Computed values

Compound, System, Theory, Remark, Gibbs energy change at 25 °C on going from the structure at the foot of the ωB97M-V barrier to the one at its top [kJ/mol]
"hydrolytic cleavage of the B–N bond of the BN cluster B(NH₂)(OH)-NHB(NH₂)₂ in aqueous solution, aided by H₃PO₄", "3 additional explicit water molecules, 1 M etchant, associative mechanism", B3LYP-D4/C-PCM, "this method missed its lab check; probably overstates the barrier, as another protonated group would leave first", 28.8
"aqueous oxidation of the Si-Si bond of SiF-Si at a corner of a ten-atom cage cut from silicon and capped with H, as on a (111) face (a cluster model of silicon) by H2SO5", "microsolvated by 3 additional waters, 1 M etchant with its components preassociated, oxidation in a single step", B3LYP-D4/C-PCM, this method missed its lab check, 106.6
"Si-Br hydrolysis (aq., H₃PO₄-assisted, Si(SiH₃)₃-Br cluster for post-halogen-etch Si)", "3 additional explicit water molecules, 1 M etchant, associative mechanism", B3LYP-D4/C-PCM, "this method missed its lab check; another of the molecules may react from a side branch more easily; rough, as its top isn't a saddle", 43.9
the aqueous cleavage of the Si-N bond of Si(CH3)3-NHSiH3 (a cluster model of SiCN) by HO2⁻ (keeping its O-O bond), "3 further explicit waters, etchant at 1 mol/L, direct path with no adduct", B3LYP-D4/C-PCM, this method missed its lab check; ωB97M-V's Si-N barriers are far below those from measured etch rates, 98.8